## Al5Ni2 (space group C2/m)
PET-OMat-S (machine-learned potential) results
B_0: 108 GPa

## Ge4STeSe2 (space group Pm)
DFT (LDA) results
E_form: -0.19 eV per atom

## TaNb3N4 (space group Imm2), (100) surface, 4.4 Å film
DFT-PBEsol results
DOS near E_F (about ±0.2 eV): 0.831 states/eV per atom

## Si2CGe (space group R3m), Sb atom occupying a Si lattice site (Sb_{Si}) (3-fold site), with 25% antimony
GFN1-xTB (tight binding) results
DOS near E_F (about ±0.4 eV): 0.188 states/eV per atom